{"compound": "CaNH", "space_group": "P21/m", "method": "PBE", "total magnetic moment per atom [μB per atom]": 0.00}
{"compound": "PaNiP", "space_group": "P63/mmc", "method": "r2SCAN", "total magnetic moment per atom [μB per atom]": 0.00}